[r2SCAN+rVV10//rev-vdW-DF2] Zn(C2H5)2(ads) → Zn(C2H5)(ads) + C2H5(ads) on Cl-covered Mo(110), initial Cl coverage 8.0 atoms nm⁻², surface cell area 1.12 nm² (remark: the same calculation in rev-vdW-DF2 missed its lab check on clean surfaces' barriers; the layer rearranges into a higher form than its reference, and a lower one may exist; the saddle has no imaginary mode on a rigid slab): ETS − EIS, with the adsorbed reactant as initial state = 0.35 eV
[rev-vdW-DF2] cyclo[CH(O)CH2CH2CHCHCH2CH2CH]* → cod* + O* on Ir(100), cod: 1,5-cyclooctadiene (remark: this method missed its lab check): ETS − EIS, with the adsorbed reactant as initial state = 0.73 eV
[r2SCAN+rVV10//rev-vdW-DF2] CH3CH(CH3)OH* → CH3C(CH3)OH* + H* on Rh(111) already carrying 6.0 × 10¹⁴ Cl adatoms/cm², surface cell area 1.01 nm² (remark: the same calculation in rev-vdW-DF2 missed its lab check on clean surfaces' barriers; the barrier may be too high, as the path starts above the reactants' lowest state; the barrier may be too low, as DFT didn't follow the whole path; the slab's lower magnetic state isn't used): ETS − EIS, with the adsorbed reactant as initial state = 1.17 eV